| Compound | Symmetry | Theory | Result |
|---|---|---|---|
| trigonal Ni9Pt2Co | P-3m1 | DFT-PBEsol | electronic density of states near the Fermi level (within about 0.4 eV) 1.436 states/eV per atom; spin polarization ratio near the Fermi energy -58.38 %; maximum atom-resolved spin moment 1.881 μB |
| orthorhombic Zn2LaSrSi2 | Pmma | TM | electronic density of states near the Fermi level (within about 0.4 eV) 0.506 states/eV per atom |
| tetragonal WHfO4 | P4/nmm | DFT (LDA) | electronic density of states near the Fermi level (within about 0.4 eV) 0.700 states/eV per atom |
| orthorhombic SnCdMg2Se4 | Pmmm | DFT-PBEsol | electronic density of states near the Fermi level (within about 0.4 eV) 0.096 states/eV per atom; energy relative to the ordered Pmm2 structure 5.208 meV atom⁻¹ |